Calculated properties

We ran rev-vdW-DF2//r²SCAN+rVV10 on the reaction C4H10O3P* + H2O → BuPO3H2 + OH* at a full inhibitor layer of butylphosphonic acid (bound by BuPO3H2 → PC4H10O3* + ½ H2; 5.6 per nm²) on clean (100) surface of TiN (1.78 nm² supercell) (remark: r2SCAN+rVV10 missed its lab check on layers' densities and losses) and found that its reaction energy (from the separated reactants to the adsorbed products) is 1.18 eV, its reaction energy (from the separated reactants to the separated products) is 1.85 eV and its desorption energy of the gaseous product is 0.66 eV.
When trimethylindium adsorbed on a full inhibitor layer of (dimethylamino)trimethylsilane (bound by SiMe3(NMe2) + H* → SiC3H9* + C2H7N; 2.5 per nm²) on amorphous HfO₂ surface with an OH density of 6.7 nm⁻² (lateral cell area 1.19 nm², under 10 Pa of gas) is calculated with transition-state theory on HSE06-D3(BJ)//r²SCAN+rVV10 (remark: not checked against measurements; one patch of a glass that a learned potential made; with estimated vibrations), the log10 of the equilibrium fractional coverage by the intact molecule, ignoring reactions (250 °C) is -9.0.
When the reaction Hf(NEtMe)4 → C12H31HfN4* + H* (by C-H scission; Hf(NEtMe)4 = tetrakis(ethylmethylamido)hafnium) on Ru(0001) surface with a full monolayer of hydrogen adsorbed at fcc sites (lateral cell area 1.01 nm², under 10 Pa of gas) is calculated with transition-state theory on rev-vdW-DF2//r²SCAN+rVV10 (remark: this method missed its lab check on sticking probabilities; another reaction may be faster; assumes that the H is carried off; crowded by its periodic images), the log10 of the net rate per site in s⁻¹, ignoring competing reactions (150 °C) is -3.2, the log10 of the net rate per site in s⁻¹, ignoring competing reactions (250 °C) is -3.2, the log10 of the net rate per site in s⁻¹, ignoring competing reactions (350 °C) is -3.2 and the log10 of the net rate per site in s⁻¹, ignoring competing reactions (450 °C) is -3.1.
We ran transition-state theory on optB88-vdW//r²SCAN+rVV10 on the reaction [C6H6O3P]* + Ru(tmm)(CO)3 → [C6H6O3P]Ru(tmm)(CO)2* + CO (Ru(tmm)(CO)3 = tricarbonyl(trimethylenemethane)ruthenium) at a full inhibitor layer of phenylphosphonic acid (bound by PhPO3H2 + OH* → PC6H6O3* + H2O; 3.4 per nm²) on amorphous SiO₂ surface with an OH density of 4.1 nm⁻² (lateral cell area 1.45 nm², under 10 Pa of gas) (remark: not checked against measurements; one patch of a glass that a learned potential made; the slab has a lower form; with estimated vibrations) and found that its log10 of the rate constant of desorption of the gaseous product in s⁻¹ (250 °C) is 12.9.
When the reaction WF6 → WF5* + F* at a full inhibitor layer of butanethiol (bound by BuSH → C4H9S* + ½ H2; 6.1 per nm²) on bare W(110) (1.48 nm² cell, gas at 10 Pa) is calculated with transition-state theory on r²SCAN+rVV10 (remark: not checked against measurements; from a constrained structure, not a true saddle; its electronic state is in doubt; the adsorbed precursor is ionized, so this holds only at about one per cell; the inhibitors move aside, over an unknown barrier; the top may be a constrained point on the way into the layer; with estimated vibrations), the Arrhenius activation energy of the reaction from the adsorbed state (400 °C) is 2.79 eV, the log10 of the prefactor of the reaction from the adsorbed state in s⁻¹ (400 °C) is 12.2 and the log10 of the rate constant of the reaction from the adsorbed state in s⁻¹ (400 °C) is -8.7.
We ran transition-state theory on rev-vdW-DF2//r²SCAN+rVV10 on RuO4 adsorbed on Cl(0.5 ML, fourfold hollow)/Cu(100) in a c(2×2) structure (lateral cell area 1.01 nm², under 10 Pa of gas) (remark: not checked against measurements) and found that its log10 of the equilibrium fractional coverage by the intact molecule, ignoring reactions (250 °C) is -9.1.